Task: estimate the r2SCAN+rVV10 result for the reaction As (adatom) + Si (top layer) → As (top layer) + Si (adatom) (an adatom's exchange into the top layer) on clean Si(001)-2×1 (2.36 nm² cell) (remark: a bare dimer is flat rather than buckled in some state).
Answer: zero-point vibrational energy (ZPVE) correction to the reaction energy 0.01 eV

Task: estimate the r2SCAN+rVV10 result for the reaction H(g) + H* → H2(g) (abstraction by a radical) at a surface Ge atom next to Ge on Si(001)-(2×1):H (2.36 nm² surface cell).
Answer: ΔZPE of reaction (separated reactants → separated products) 0.07 eV